Calculated properties

At the PBEsol level, TiMnPt2 (space group P4/mmm) (lattice parameters set to ZrMnPt2 values) (remark: doubtful) shows a mean nearest-neighbour (NN) spacing of 2.794 Å and an average distance from the Ti site to its 12 nearest neighbors of 2.797 Å.

At the r2SCAN level, MgHg2Te3 (space group P-3m1) (lattice parameters set to CdHg2Te3 values) shows a mean nearest-neighbour (NN) spacing of 3.018 Å and an average distance from the Mg site to its 6 nearest neighbors of 2.994 Å.

At the PBEsol level, TaRuCoAl (space group Pmmm) (on the lattice of TaRuCoCu) shows a mean nearest-neighbour (NN) spacing of 2.601 Å and an average distance from the Al site to its 12 nearest neighbors of 2.638 Å.

According to r2SCAN, Al3B3Sb4As2 (space group P3m1) (-2.4% biaxial strain in the (0001) plane, other dimensions held) has a mean nearest-neighbour (NN) spacing of 2.316 Å, a minimum distance from Al to its nearest neighbors of 2.388 Å and a longest Al–X distance (X = first-shell neighbor) of 2.642 Å.